zinc-blende gallium bismide, -3% equibiaxial strain in (110) | PET-MAD-S 1.6 (machine-learned potential) | lowest ω_opt(Γ) (< 0 if imaginary) 192.2 1/cm
Ce2CoZrO6 (space group Fm-3m) | MACE-MPA-0 (machine-learned potential) | lowest ω_opt(Γ) (< 0 if imaginary) -255.6 1/cm